Calculated properties

bare (111)-oriented nickel surface, ordered monolayer of the alkyne C10H18 (R-C≡CH → RCC* + ½ H2, R = octyl), 5.5 molecules per nm², 2 per cell | BEEF-vdW on rev-vdW-DF2 geometries (remark: this kind of calculation missed its lab check; such changes were mostly too negative) | ΔWF upon coating -1.32 eV
anatase titania (I41/amd), Ge_Ti center, net spin 1 μB at charge +1 and 0 μB at charge 0 | DD-r2SCAN (remark: the host also self-traps holes; such values missed their lab check) | vertical valence-band-to-defect transition energy, initial charge +1 2.34 eV
non-crystalline In-Ga oxide of metal composition In:Ga = 2:1, In atom (bonded to 5 O; 2.57 Å from the defect) at interstitial H (charge -1; as a hydroxyl; nearest metals Ga at 2.5 Å, In at 2.6 Å, In at 2.7 Å, Ga at 2.8 Å and In at 3.5 Å) | HSE06 on r2SCAN geometries (remark: such values missed their lab check, which had only other elements; a learned potential made the glass; it may ionize in a larger cell; metals trap two of the electrons, and in HSE06 such forms are almost never as stable as charge +1) | quadrupole coupling constant C_Q of ¹¹⁵In -207 MHz
zinc-blende ZnS (F-43m), Ge_Zn center, charge +2, atom: Ge with 4 S at 2.26 Å, part of the defect | PBEsol ΔSCF on r2SCAN geometries (remark: such values missed their lab check; less sure, as charge may have moved towards the hole) | ΔE_B(Ge 2p) relative to Ge_Zn (q = 0) 2.21 eV
*SiH3CH3 decomposition to *CH3 + *SiH3 over the Si-terminated (110) facet of Mo3Si already covered by 8.9 Cl adatoms per nm², 1.35 nm² cell | optB88-vdW//rev-vdW-DF2 (remark: the same calculation in rev-vdW-DF2 missed its lab check on clean surfaces' barriers; the layer rearranges into a higher form than its reference, and a lower one may exist; it binds differently on the clean surface) | transition-state destabilization relative to the clean surface, both energies referenced to the gas (positive = less stable) 3.11 eV
3C-silicon carbide (F-43m), Pt_Si center, net spin 2 μB at charge 0 and 3 μB at charge -1 | r2SCAN meta-GGA (remark: the spin is unsure; the carrier changes its orbital on the way; such barriers missed their lab check, and real ones can be far lower) | classical barrier for electron capture at charge state 0 (configuration-coordinate diagram) 0.00 eV | non-radiative electron-capture barrier by Marcus theory, starting from charge state 0 0.00 eV | hole capture barrier from Marcus theory (initial charge state -1) 1.28 eV
H-terminated Si(110) (one H per surface Si atom), etch step (*Si)(*SiH)2Si(NH2) + HCl(g) → (*Si)(*SiH)SiCl(NH2) + *SiH2 (HCl breaking the Si-Si chain bond), 1.25 nm² cell | r2SCAN+rVV10 (remark: this method missed its lab check on barriers) | reaction barrier measured from the adsorbed initial state 1.65 eV | ΔE_TS vs. isolated reactants 1.23 eV | reverse activation energy 0.46 eV
HCOOH(ads) on Rh(211) with an initial EtCp coverage of 1.7 per nm², 1.78 nm² cell | rev-vdW-DF2 (remark: this method missed its lab check on clean surfaces; the clean surface's cell may differ in width) | ΔE_ads relative to the clean surface (positive = weaker adsorption) 0.00 eV
monoclinic HfO2 (P21/c), P on O's site, threefold O site, charge +1, P relaxed off the site, like an interstitial beside a vacancy, no free-carrier scattering, 1e20 defects/cm³, 300 K, relaxation-time approximation | PBEsol (partly with r2SCAN force constants) + T-matrix and Boltzmann transport (remark: the same calculation in r2SCAN missed its lab check on dopants that give free carriers; the defect's scattering is probably a little low; the host's anharmonic force constants fit less well than usual) | frequency below which phonons carry 50% of the heat 2.1 THz | Λ_ph at 50% cumulative κ_ph 34 nm
MgO (Fm-3m), Sc on Mg's site next to a vacancy of Mg, charge +2, spin 3/2, about C2v symmetry, nucleus: Sc with 6 O at 2.05 to 2.17 Å, part of the defect, 3.57 Å from the atom with the most spin | PBEsol on HSE06 geometries (remark: transition-metal guests' couplings missed their lab check) | isotropic component of the ⁴⁵Sc hyperfine interaction -0.40 MHz | anisotropic hyperfine constant b of ⁴⁵Sc (A∥ = a + 2b) 0.14 MHz
bixbyite indium(III) oxide, Te_O center, net spin 0 μB at charge +4 and 1 μB at charge +3 | HISS (remark: it has rearranged away from the named sites; one charge is never the lowest (negative U); this method missed its lab check) | transition level ε(3+/4+) measured from the VBM 2.60 eV | transition level ε(3+/4+) measured down from the CBM 0.95 eV
amorphous Al2O3 with 7.2 OH groups/nm², N atom (in C16H41N4Ta; bonded to C and Ta) of reacted Ta(NtBu)(NEt2)3 (turned into C16H41N4Ta (with H2 from the slab, on O)), coverage 0.45 per nm² | PBEsol ΔSCF on r2SCAN+rVV10 geometries (remark: its lab check passed, but had no case like this; one small patch, and a learned potential made the glass; the surface is metastable, as it has a lower form; other products may be lower) | N 1s core-level binding energy (CLBE, from the surface's pre-adsorption vacuum level, aligned to one measured peak) 401.75 eV
a 4-atom Ni cluster on W(110), with half a layer of O in threefold hollows (2×1), lowest form found, unreacted with the surface | RPBE (remark: the same calculation in r2SCAN+rVV10 missed its lab check; a larger cell may hold a lower, longer shape; rests on an intact structure that is metastable against reacting with the surface; a cluster reacted with the surface in this method) | E_b = [n E_adatom/slab − E_cluster/slab − (n − 1) E_slab]/n -0.03 eV | energy cost of splitting off one atom as an isolated adatom -0.56 eV | per-atom energy with the bulk metal as zero 0.74 eV | cohesive energy per atom of the adsorbed cluster, including its bonding to the surface, vs. free atoms (positive = bound) 3.39 eV | fragmentation energy, N → 2 + 2 atoms, both fragments adsorbed -0.44 eV
aluminum vacancy near the Al2O3/Al0.25Ga0.75N(0001) interface, 0.8 Å into the Al0.25Ga0.75N from interface 1, the Ga face, (0001), of Al0.25Ga0.75N against Al2O3, at a site bonded to 3 N + 1 O | TASK (remark: one site in one model; the defect moves or rebonds away from this site; includes a wider rearrangement of the stack; not converged with the cell's size; the same calculation in HSE06 missed its lab check) | +3/+2 CTL relative to the Al0.25Ga0.75N VBM 1.10 eV
gaseous MoCl2, name: molybdenum dichloride | binary-encounter-Bethe (BEB) theory on G0W0 levels//ωB97X-D3(BJ) (remark: not checked against measurements) | total electron ionization (EI) cross-section maximum 12.7 Å² | electron energy at the ionization cross section maximum 66 eV
an adatom of In on free-standing monolayer GaS | HSE06 hybrid DFT (remark: such sites, shapes and spins missed their lab check) | net spin polarization N_↑ − N_↓ in the +1 charge state 0.0 μB | d_NN(In–S), q = +1 3.12 Å | perpendicular height of the In atom above the sheet's outermost atomic plane for q = +1 2.34 Å | Bader partial charge on the In atom, cell charge +1 0.79 e | net spin polarization N_↑ − N_↓ in the 0 charge state 1 μB | d_NN(In–S), q = 0 3.00 Å
cubic Mo (molybdenum) (Im-3m), (100) cleavage through a layer of substitutional La on Mo sites, 2.52 La per nm² or 1 per 4 primitive cells of the plane, neutral cell, cut between atomic planes 1.58 Å apart | RPBE on rescaled r2SCAN geometries (remark: the same calculation in r2SCAN missed its lab check; may be of another magnetic state) | relaxed ΔW_sep per La atom (bulk-to-surface E_seg, negative if embrittling) -4.96 eV | relative change in relaxed work of separation with respect to the pure crystal -33.1 %
α-cristobalite SiO2(101) surface with 4.9 single silanol groups per nm², band of the Si-O stretch of O bonded to Hf and Si (mixed with the Hf-O stretch of O bonded to Hf and Si; one mode per cell) at the reacting site before the step O-HfBr3* + NH3 → O-HfBr2(NH2)* + HBr (earlier: HfBr4 binds at O-H and loses Br as HBr), 1.6 nm² cell | r2SCAN+rVV10 (remark: not checked against measurements) | infrared intensity I_⊥ (per cell, field perpendicular to the surface plane) 390 km/mol
a CuInP2S6-type monolayer of CuBiP2Se6, relaxed from a polar start, dipole pointing up | r2SCAN+rVV10 (remark: this method missed its lab check; another form is lower than the polar one) | vertical position of the mobile cation relative to the layer centre (positive up) 1.276 Å
non-crystalline In-Zn oxide of metal composition In:Zn = 1:1, O atom (bonded to 3 In and 1 Zn; 3.98 Å from the defect) at an O vacancy (charge +2; the missing O was bonded to 1 In and 2 Zn; nearest metals Zn at 2.0 Å, In at 2.1 Å, Zn at 2.4 Å, Zn at 3.4 Å and Zn at 3.4 Å) | r2SCAN meta-GGA (remark: not checked against measurements; a learned potential made the glass; includes a lasting rearrangement of the glass; without the cell's charged background, about 0.2 eV higher per unit of positive charge; with the core hole its sign may differ) | initial-state O 1s binding energy relative to the average for oxygen in the defect-free film 0.01 eV | defect-induced initial-state shift in the O 1s binding energy of the same atom 0.09 eV
cubic Al2Sc (Fd-3m), free-standing (110) slab, 0.62 nm thick,, 5 atomic layers, both faces Al-terminated | RPBE on rescaled r2SCAN geometries (remark: this method missed its lab check on elements' work functions) | WF 4.42 eV
non-crystalline In-Zn oxide of metal composition In:Zn = 1:2, Zn atom (bonded to 4 O; 2.69 Å from the defect) at an O vacancy with one H 2.5 Å away (charge -1; as H on metal; the missing O was bonded to 1 In and 3 Zn; the metals nearest to the vacant site are In at 1.6 Å, Zn at 1.8 Å, Zn at 1.8 Å, Zn at 2.1 Å and In at 3.4 Å) | HSE06 on r2SCAN geometries (remark: such values missed their lab check; a learned potential made the glass; it may ionize in a larger cell; metals trap two of the electrons, and in HSE06 such forms are almost never as stable as charge +1) | ⁶⁷Zn NMR quadrupolar coupling parameter C_Q -14.1 MHz
interstitial H near the interface of amorphous Al2O3 on ZnO(11-20), 4.2 Å into the amorphous Al2O3 from interface 2, bonded to 1 O at charge +1, bonded to 1 Al at charge -1 | HSE06 hybrid DFT (remark: one site in one model) | total spin magnetisation in charge state +1 0.00 μB | nearest-neighbour distance of the H atom (H–O), q = +1 0.976 Å | IAO charge of the H atom, charge state +1 0.40 e
non-crystalline In-Ga oxide of metal composition In:Ga = 1:1, O atom (bonded to 2 In and 1 Ga; 3.41 Å from the defect) at an O vacancy holding two H (charge 0; as two H on metals; the missing O was bonded to 3 In and 1 Ga; nearest metals In at 1.9 Å, In at 2.1 Å, Ga at 2.4 Å, In at 2.5 Å and In at 3.9 Å) | HSE06 on r2SCAN geometries (remark: such values missed their lab check; a learned potential made the glass) | ¹⁷O QCC (C_Q) 3.46 MHz
wurtzite AlN (P63mc), Al on N's site, net spin 1 μB at charge -1 and 0 μB at charge -2 | HSE06 hybrid DFT | total mass-weighted distortion ΔQ (-1/-2) 1.46 amu^½ Å | maximum displacement of any atom between the q = -1 and q = -2 geometries 0.13 Å
monoclinic ZrO2 (P21/c), Co on Zr's site, charge +1, spin 2, about C1 symmetry, nucleus: O with 1 Co at 1.92 Å and 2 Zr at 2.08 to 2.09 Å, 1.92 Å from the atom with the most spin | HSE06 hybrid DFT (remark: a lower, rearranged state exists; the ground state is unsure) | ¹⁷O isotropic hyperfine coupling constant -1.76 MHz | anisotropic ¹⁷O hyperfine coupling constant b (A∥ = a + 2b) 5.43 MHz | e²qQ/h for ¹⁷O -7.67 MHz | EFG asymmetry parameter η 0.31 | Voronoi atomic spin population ρ -0.144 electrons | atomic s spin population ρ_s (PAW sphere) -0.001 electrons
H/Ge(100)-(2×1) at 1 ML coverage (one H on each dimerized Ge), band of the umbrella of CH3 bonded to N (one mode per cell) at the reacting site after the step Ge-H* + Hf(NEtMe)4 → Ge-NEtMe* + HfH(NEtMe)3, 1.3 nm² cell | DFT (PBEsol) (remark: the product may have lower forms) | harmonic vibrational frequency 1371 cm⁻¹
vapor-phase conversion of ZrH3Cl and BH3 into ZrH4 and BH2Cl by exchange of ligands | collision-limit rate theory on ωB97M-V//ωB97X-D3(BJ) (remark: not checked against measurements; no saddle was found, and the real rate may be far lower; the pair may be trapped as a complex) | log10 of an upper limit on the rate constant (cm³ molecule⁻¹ s⁻¹) at 100 °C in the high-pressure limit -26.7 | log10 of an upper limit on the rate constant (cm³ molecule⁻¹ s⁻¹) at 200 °C in the high-pressure limit -23.0 | log10 of an upper limit on the rate constant (cm³ molecule⁻¹ s⁻¹) at 300 °C in the high-pressure limit -20.6 | log10 of an upper limit on the rate constant (cm³ molecule⁻¹ s⁻¹) at 400 °C in the high-pressure limit -18.9
Al(CH3)2Cl2* + ZrCl3* → Zr(CH3)Cl3* + Al(CH3)Cl2* on the Al-terminated (110) surface of D0₂₃ ZrAl3 | r2SCAN+rVV10//rev-vdW-DF2 (remark: the same calculation in rev-vdW-DF2 missed its lab check; the saddle is only one stage's, and another may be higher; DFT didn't follow the whole path) | energy barrier measured from the isolated adsorbed reactants 0.63 eV
the aqueous cleavage of the Ge-Ge bond of GeH(GeH3)(OH)-GeH3 (a cluster model of germanium) by NH2O⁻, 3 further explicit waters, etchant at 1 mol/L, associative path | ωB97M-V/SMD//B3LYP-D4 (remark: this method missed its lab check) | Gibbs free energy of the reactant complex relative to the separated reactants at 25 °C 5.3 kJ/mol | Gibbs energy change from the separated reactants to the first intermediate (adduct) at 25 °C 6.9 kJ/mol | ΔG(separated reactants → Int2) at 25 °C, with the bond cleaved and a new substituent on the central atom 45.6 kJ/mol | Gibbs free energy change at 25 °C from the isolated reactants to the third transition state (transfer of hydrogen) 72.9 kJ/mol | free energy of the product complex with respect to the isolated reactants at 25 °C 6.5 kJ/mol
homogeneous gas-phase protolytic reaction between SnCl2 and PH3 producing Sn(PH2)Cl and HCl | transition-state theory with Eckart tunneling on CCSD(T)//ωB97X-D3(BJ) (remark: the same calculation in ωB97M-V missed its lab check on rates; its basis overbinds saddles with such heavy atoms, so the barrier is probably too low) | log10 k at 100 °C (high-pressure limit, k in cm³ molecule⁻¹ s⁻¹) -25.5 | log10 k at 200 °C (high-pressure limit, k in cm³ molecule⁻¹ s⁻¹) -22.9 | log10 k at 300 °C (high-pressure limit, k in cm³ molecule⁻¹ s⁻¹) -21.1 | log10 k at 400 °C (high-pressure limit, k in cm³ molecule⁻¹ s⁻¹) -19.8
tetragonal Mo2N (dimolybdenum nitride) (I41/amd), Mg_i center | r2SCAN meta-GGA | Bader charge on Mg 1.57 e | magnetic moment on the Mg atom 0 μB | relaxation volume 18.9 Å^3 | minimum Mg-N distance 2.20 Å | minimum Mg-Mo distance 2.34 Å